First-principles data

With DFT-r2SCAN, we obtain for intergranular diffusion of Co along the Σ5 (001) twist grain boundary of fcc Cu (remark: this method missed its lab check) an energy of the substitutional Co above the most stable state of Co there of 0.00 eV, an energy of the pair of substitutional Co and a vacancy on Cu sites above the most stable state of Co there of 0.66 eV and an energy of the Co interstitial or interstitialcy above the most stable state of Co there of 0.75 eV.

Calculations on Co diffusion along the coherent interface of Cu(111) with two sheets of h-BN (matched at 1:1 surface cells, rotated by 0°, BN strained by 0.7% and 0.7%) with RPBE+D4 (remark: the same calculation in r2SCAN missed its lab check; an idealized interface) yield an energy of the substitutional Co above the most stable state of Co there of 0.00 eV and an energy of the pair of substitutional Co and a vacancy on Cu sites above the most stable state of Co there of 1.19 eV.